Calculated properties

| Crystal | Space group | Method | Remark | Formation energy from the elements [eV atom⁻¹] |
|---|---|---|---|---|
| VCrFe | P4/nmm | PET-OMat-S (machine-learned potential) | - | -0.10 |
| ordered Zr0.5Ti0.5NbI6 | C2/m | rev-vdW-DF2 | doubtful | -0.99 |